First-principles data

S2 Se2 Ti1 Zr1, atomically thin sheet / DFT (PBEsol) (remark: doubtful: the cell and its end members may not have kept one structure) / enthalpy of mixing from the two-dimensional end members TiSSe and ZrSSe of the same structure type 23.20 meV atom⁻¹